First-principles data

hexagonal Na$_2$AuSn$_3$ (P6$_3$/mmc, no. 194) | DFT (r2SCAN) | bulk modulus 42 GPa